Simulation summary

HSE run on AlGaPBi (Cc) finished: mean interatomic distance between aluminum and its 2 nearest neighbouring atoms = 2.393 Å, mean interatomic distance between gallium and its 2 nearest neighbouring atoms = 2.402 Å